DFT results

DFT-r2SCAN predicts that Fe₂CoGe [P4/mmm] (remark: doubtful: the cell and its end members may not have kept one structure) has a Fe₃Ge–Co₃Ge mixing energy (Pm-3m endmembers as reference) of -29.85 meV per atom.